Calculated properties

r2SCAN on HSE06 geometries run on AlN (aluminum nitride), Zr dopant on an Al site paired with an Al-site vacancy, charge -1, spin 1/2, about C1 symmetry, nucleus: Al with 4 N at 1.88 to 1.90 Å, 4.6 Å from the atom with the most spin finished: ²⁷Al quadrupolar coupling constant = 2.24 MHz, atomic spin population (Voronoi partitioning) = 0.004 electrons
PBEsol on HSE06 geometries run on theta-alumina, Hf dopant on an Al site paired with a Mg dopant on an Al site, charge -1, spin 1/2, on the Al site with 6 O at a mean 1.93 Å and the Al site with 6 O at a mean 1.93 Å, about C1 symmetry, nucleus: Al with 6 O at 1.82 to 1.94 Å, 3.04 Å from the atom with the most spin (remark: the sign means little, as η is near 1) finished: ²⁷Al quadrupolar coupling constant = -2.82 MHz